First-principles data

calcium gold bismuth selenide (CaAuBiSe3) (space group P21/m), (010) face, 8.1 Å film
functional: DFT-r2SCAN
E_vac − E_CBM: 3.76 eV

zinc cadmium oxide (Zn2CdO3) (space group Cmc21), (110) face, 10.1 Å film
functional: LDA+U
E_vac − E_CBM: 5.33 eV

Ca2NBr (space group R-3m), (11-20) surface, 3.7 Å film
functional: rSCAN
E_vac − E_CBM: 1.73 eV

magnesium zinc nitride (MgZn2N2) (space group P-3m1), (10-11) face, 7.7 Å film
functional: DFT-HSE06
E_vac − E_CBM: 2.98 eV

Pb2SnS2Te (space group P-3m1), (11-20) face, 8.5 Å film
functional: LAK
E_vac − E_CBM: 3.25 eV

lanthanum copper oxide (La3CuO6) (space group P2/m), (110) face, 12.6 Å film
functional: DFT (LDA)
E_vac − E_CBM: 4.80 eV

Cd2HgSe2Te (space group Imm2), (010) face, 11.1 Å film
functional: DFT-PBEsol
E_vac − E_CBM: 4.53 eV

calcium molybdenum oxide (Ca2MoO5) (space group C2), (100) face, 4.3 Å film
functional: LAK
E_vac − E_CBM: 2.27 eV

SnGeSb4Te8 (space group C2/m), atomically thin sheet, 1 layer
functional: r2SCAN+rVV10
E_vac − E_CBM: 4.19 eV

InSbSSe2 (space group P3m1), atomically thin sheet, 1 layer
functional: r2SCAN+D3(BJ)
remark: doubtful
E_vac − E_CBM: 4.38 eV

platinum selenide (PtSe2) (space group R-3m), atomically thin sheet, 2 layers
functional: vdW-DF
E_vac − E_CBM: 4.61 eV

Sn3Se4 (space group C2/m), (110) surface, 7.6 Å film
functional: r2SCAN+D3(BJ)-ATM
E_vac − E_CBM: 4.52 eV

Al5P2As2Sb (space group Cm), (010) face, 8.0 Å film
functional: optB86b-vdW
E_vac − E_CBM: 4.35 eV

LiC2HO2 (space group P-1), (110) surface, 8.9 Å film
functional: vdW-DF-C09
E_vac − E_CBM: 3.94 eV

mercury bismuth arsenide (HgBiAs) (space group R3m), (11-20) face, 8.0 Å film
functional: DFT-r2SCAN
E_vac − E_CBM: 3.76 eV

cesium thorium iodide (Cs2ThI6) (space group P-3m1), (10-10) face, 21.7 Å film
functional: DFT-PBEsol
E_vac − E_CBM: 2.46 eV

BeHgS2 (space group Pmn21), (010) surface, 22.9 Å film
functional: DFT (LDA)
E_vac − E_CBM: 4.67 eV

calcium lanthanum zirconium oxide (CaLa2ZrO6) (space group R-3), (11-20) face, 8.9 Å film
functional: DFT-r2SCAN
E_vac − E_CBM: 1.64 eV

K2CdSbH (space group P21/m), (010) face, 9.6 Å film
functional: DFT-r2SCAN
E_vac − E_CBM: 1.80 eV

indium bismuth telluride (InBiTe2) (space group R3m), (11-20) face, 11.0 Å film
functional: DFT-r2SCAN
E_vac − E_CBM: 3.77 eV

lithium thallium chloride (Li2TlCl3) (space group Immm), (010) face, 12.8 Å film
functional: mBEEF
E_vac − E_CBM: 2.85 eV

scandium selenide (ScSe2) (space group C2/m), (001) face, 15.7 Å film
functional: DFT-r2SCAN
E_vac − E_CBM: 4.40 eV

CsLiPbSe2 (space group C2/m), (110) surface, 8.6 Å film
functional: r2SCAN+rVV10
E_vac − E_CBM: 1.73 eV

Ba2Y2Ge2O (space group I4/mmm), (100) face, 4.6 Å film
functional: DFT-r2SCAN
E_vac − E_CBM: 1.91 eV